Simulation summary

clean TiN(100) surface, surface Ti atom (bonded to 5 N, and to S of the adsorbate; 0.1 Å below the adsorbate-free surface's top heavy atom) beside intact adsorbed EtSH, coverage 0.86 per nm² by r²SCAN on r²SCAN+rVV10 geometries → Bader charge on Ti in the ground state 1.82 e, final-state Bader charge of Ti, including the core-hole charge 1.44 e
clean C54 TiSi₂(001) surface, surface Ti atom (bonded to 6 Si, and to O of the adsorbate; level with the adsorbate-free surface's top heavy atom) beside adsorbed atomic O, coverage 0.64 per nm² by r²SCAN on r²SCAN+rVV10 geometries (remark: the thin slab distorts; the surface is metastable, as it has a lower form) → Bader charge on Ti in the ground state 1.42 e, final-state Bader charge of Ti, including the core-hole charge 1.01 e